| compound | space group | method | formation energy from the elements [eV per atom] |
|---|---|---|---|
| triclinic Ni2CoAlSe4 | P1 | DFT (r2SCAN) | -0.5 |
| cubic LiEuH3 | Pm-3m | r2SCAN+rVV10 | -0.6 |
| orthorhombic NaInSn2 | P2_12_12_1 | DFT (r2SCAN) | -0.2 |
| Cs2SnI2Br4 | I4/mmm | HSEsol | -1.3 |
| trigonal RbNaBe2Sb2 | P-3m1 | DFT (r2SCAN) | -0.3 |
| tetragonal LiBiO2 | P4/nmm | r2SCAN+D4 | -1.6 |
| hexagonal ThNiAl | P-62m | DFT (r2SCAN) | -0.6 |
| hexagonal GdZnAl | P6_3mc | DFT (r2SCAN) | -0.5 |
| Li3MgBi2 | I-42d | DFT (r2SCAN) | -0.4 |
| trigonal ordered SbSe0.5S0.5 | P3m1 | r2SCAN+rVV10 | -0.2 |
| tetragonal Zr2Ni2In | P4_2/mnm | DFT (r2SCAN) | -0.5 |
| tetragonal Ba2AuNbO6 | I4/m | hybrid DFT (HSE06) | -2.2 |
| monoclinic CaCO2(SO4) | C2/c | DFT (r2SCAN) | -2.0 |
| tetragonal Ba2SrWO6 | I4/m | DFT (r2SCAN) | -3.0 |
| Y2NiAu | Amm2 | DFT (r2SCAN) | -0.6 |
| tetragonal Li2PdI4 | I4/m | r2SCAN+rVV10 | -0.8 |
| TlPH4I4 | I41/a | HSE06+D3 | -0.2 |
| triclinic BaSi5PN9 | P1 | DFT (r2SCAN) | -1.2 |
| tetragonal LaPt2As2 | P4/nmm | DFT (r2SCAN) | -1.0 |
| tetragonal AgRe2O6 | P4/mmm | DFT (r2SCAN) | -1.5 |
| cubic RhPS | P2_13 | r2SCAN+rVV10 | -0.9 |
| LiCrVF6 | P321 | r2SCAN+U | -3.1 |
| hexagonal Hf2OS | P6_3/mmc | DFT-PBE | -1.6 |
| MoCoSi | Cmcm | DFT-PBE | -0.5 |
| NaSmO2 | C2/c | hybrid DFT (HSE06) | -2.8 |
| rhombohedral Li3LuY2As4 | R-3m | DFT (r2SCAN) | -1.4 |
| NaSiB3 | R-3m | DFT-PBE | -0.1 |
| BaTc2Sb2 | I4/mmm | r2SCAN+rVV10 | -0.3 |
| trigonal NbVI6 | P-31m | r2SCAN+rVV10 | -0.7 |
| tetragonal Ra2CrF6 | I4/mmm | r2SCAN+U | -3.6 |
| tetragonal EuMg2Si2 | P4/mmm | DFT (r2SCAN) | -0.4 |
| trigonal Bi2Th3O7Se2 | P-3m1 | r2SCAN+rVV10 | -3.0 |